First-principles data

N on Si's site with added H near the interface of Si4O5N2 on Si(001) (3.9 Å into the Si from interface 1) was studied in r2SCAN (remark: one site in one model; this method missed its lab check), where its Si-H bond length (charge state 0) equals 1.479 Å, its harmonic Si-H stretch wavenumber (charge state 0) equals 2231 cm-1, its anharmonic Si-H stretch wavenumber (charge state 0) equals 2154 cm-1, its harmonic Si-D stretch wavenumber (charge state 0) equals 1605 cm-1 and its anharmonic Si-D stretch wavenumber (charge state 0) equals 1565 cm-1.